Task: estimate the HSE06-D3(BJ)//r²SCAN+rVV10 result for the reaction N-H* + HfCp(NMe2)3 → N-Hf(C5H5)(NMe2)2* + HNMe2 (HfCp(NMe2)3 = (cyclopentadienyl)tris(dimethylamido)hafnium) at a full inhibitor layer of butyltrihydroxysilane (bound by Si(nBu)(OH)3 + NH2* → SiC4H11O3* + NH3; 3.4 per nm²), less one molecule per cell, on non-crystalline Si3N4 with 4.3 surface NH2 and 4.3 surface NH per square nanometer (surface cell area 1.16 nm²) (remark: not checked against measurements; its edge-sharing tetrahedra may be unusually reactive; one patch of a glass that a learned potential made; the reference layer relaxed to a lower form; the slab has a lower form).
Answer: reaction energy from the separated reactants to the adsorbed products 1.12 eV and overall energy change of reaction from isolated reactants to isolated products 0.68 eV

Q: What does binary-encounter-Bethe (BEB) theory on Hartree-Fock orbitals with an ωB97M-V threshold give for gaseous SiH2Me (name: dihydrido(methyl)silicon) (remark: not checked against measurements)?
A: The maximum total electron ionization cross section σ_max is 7.33 Å² and the electron energy at the ionization cross section maximum is 62 eV.

Q: What does ωB97X-D3(BJ) (ωB97X-V for some structures) give for the gas-phase silylation WOCl4 + SiH2Cl2 → WO(SiHCl2)Cl3 + HCl?
A: The S(TS) − S(separated reactants) at 298 K and 1 bar on the singlet spin surface is -159.0 J/(mol K) and the zero-point energy correction to the activation enthalpy from separated reactants (singlet pathway) is -5.7 kJ mol⁻¹.

Q: What does DFT-PBEsol give for NaCl-type MgO with 4 Be substituted for Mg per 16 formula units (lowest arrangement found, stress-free, space group Pmn21, pseudocubic axes a ≤ b ≤ c) (remark: not checked against measurements; includes local shifts around the defects)?
A: The average Mg polar off-centering along a is 0.082 angstrom, the polar displacement parallel to b averaged over magnesium sites is 0.082 angstrom, the average polar shift of Mg in the c direction is 0.000 angstrom and the polarization P from ionic displacements and formal charges is 41.8 μC cm⁻².

Q: What does ωB97M-V//r²SCAN+rVV10 give for the reaction La* + 3 Cl* + 2 Hhfac(g) → La vacancy + LaCl(hfac)2(g) + 2 HCl(g) at a top La atom (originally bonded to 8 Cl) on LaCl3(10-10) surface (1.96 nm² supercell) (remark: r2SCAN+rVV10 missed its lab check on which materials etch)?
A: The energy change of the overall reaction per etched atom is 4.26 eV.

Task: estimate the r²SCAN-D4//ωB97X-D3(BJ) result for the gas-phase ion-pair formation e⁻ + CHFClBr → CHClBr⁺ + F⁻ + e⁻ (remark: not checked against measurements).
Answer: thermochemical threshold at 0 K 9.41 eV

Task: estimate the DFT-r2SCAN result for a Ti atom (bonded to 5 N at 2.00 to 2.15 Å and 1 C at 2.15 Å; bonded to the added C; in the electrode's outer plane) at C on O's site (in the electrode's outer plane) in a stack of TiN(001)–amorphous HfO2–TiN(001) junction with O added at an areal density of 5.2 nm⁻² (remark: one small model of the interface; the stack has a lower, rebuilt form; includes a wider rearrangement of the stack; atoms move off their sites).
Answer: net atomic charge of Ti from Bader analysis of the ground state 1.91 e

Task: estimate the PBEsol ΔSCF on r²SCAN+rVV10 geometries result for an O atom (bonded to H and C, and to Si of the surface) of intact adsorbed iPrOH on clean Si(100)-p(2×2) with buckled dimers (areal coverage of 0.85 per square nanometer).
Answer: O 1s BE (vs. E_vac of the adsorbate-free surface, one-point calibration to experiment) 539.64 eV

Q: What does RPBE//r²SCAN+rVV10 give for the reaction Y-O-H* + HfCl4 → Y-O-HfCl3* + HCl (next cycle's ligand exchange; following O-H* + YCp3 → O-Y(C5H5)2* + CpH and then O-Y(C5H5)2* + H2O → O-Y(C5H5)(OH)* + CpH and then O-Y(C5H5)(OH)* + H2O → O-Y(OH)2* + CpH; the grafted Y is bonded to three O and one OH of the surface) on OH-terminated α-cristobalite SiO2(101), 4.9 single SiOH/nm² (1.63 nm² supercell) (remark: r2SCAN+rVV10 missed its lab check on barriers; a surface group had already gained or lost an atom, unlike in the equation; no saddle was found; the starting fragment isn't quite the equation's)?
A: The energy barrier measured from the adsorbed state is 1.23 eV.

Task: estimate the PBEsol ΔSCF on r²SCAN+rVV10 geometries result for an O atom (bonded to Ru; one of 4 alike) of gaseous ruthenium tetroxide (RuO4) (molecule in vacuo) (remark: its lab check passed, but lacked some of these elements).
Answer: O 1s XPS binding energy on the vacuum scale with single-line experimental calibration 539.41 eV and XPS chemical shift of O 1s vs. O bonded to 2 H in H2O(g) -0.49 eV

Q: What does B3LYP-D4/C-PCM with no outer waters give for [Ca(HO2)(OH)(H2O)5](aq) (distorted pentagonal bipyramidal, singlet, ligand bound by 1 OH, protonated at coordinated O; ligand, in any protonation state: peroxide)?
A: The highest ν_harm is 3852 cm^-1.

Q: What does DD-PBE0 + transition-state theory with r²SCAN prefactors give for V_O defect in amorphous Ga-Zn oxide, Ga/Zn = 1/1 (realization no. 2 of the 162-atom cell) (remark: a learned potential made the glass; not checked against measurements; corrected for the glass's own relaxation)?
A: The log D (base 10, D in cm²/s) at 100 °C with E_F pinned at the CBM and trapping in the 0 charge state is -35.1, the log D (base 10, D in cm²/s) at 200 °C with E_F pinned at the CBM and trapping in the 0 charge state is -28.0, the log D (base 10, D in cm²/s) at 300 °C with E_F pinned at the CBM and trapping in the 0 charge state is -23.4 and the log D (base 10, D in cm²/s) at 400 °C with E_F pinned at the CBM and trapping in the 0 charge state is -20.2.

Task: estimate the rev-vdW-DF2 result for H2 adsorbed on Si-terminated ZrSi2(021) (axes c < a < b) (remark: this method missed its lab check).
Answer: adsorption energy E_ads (negative = bound) -0.14 eV

Task: estimate the rev-vdW-DF2 result for the HN(CH3)2 adsorbate on the Co/Si-terminated CoSi2(110) facet (remark: this method missed its lab check).
Answer: adsorption energy E_ads (negative = bound) -1.25 eV and formation energy relative to CH4(g), NH3(g) and H2(g) 0.64 eV

Task: estimate the r²SCAN+rVV10 result for zinc blende Al0.75Sc0.25N doped with 2.08% B on the cation sites (cell and ions relaxed to zero stress, single Al35Sc12BN48 SQS cell).
Answer: Q_Bader(Al), mean 2.48 e, Q_Bader(Sc), mean 1.86 e, Q_Bader(B), mean 2.16 e and Q_Bader(N), mean -2.32 e

Q: What does DFT (LDA) give for wurtzite ZnO with Ti on 2.08% of the cation sites and compensating vacancies on 2.08% of the cation sites (stress-free, one quasi-random Zn46TiO48 cell, uniform polarization reversal through the layered hexagonal structure) (remark: not checked against measurements)?
A: The energy barrier to polarisation reversal, ΔE_b is 103.1 meV per formula unit, the ΔE(reversed − initial), same dopant site occupancy is 0.1 meV per formula unit and the P_sp (half the switching charge along c) is 87.7 μC cm⁻².